Computed values

Within harmonic transition-state theory on optB88-vdW//rev-vdW-DF2, the reaction SiCl3OC(CH3)(CHC(CH3)(O))* → SiCl2OC(CH3)(CHC(CH3)(O))* + Cl* on Ni/Si-terminated NiSi(010) (axes b < a < c) (remark: the same calculation in rev-vdW-DF2 missed its lab check on barriers) is found to have a 300 °C reverse rate constant per site at unit coverages, log10(k/s⁻¹) of -2.9 and a log10 of the reactive sticking coefficient at 300 °C of 0.0.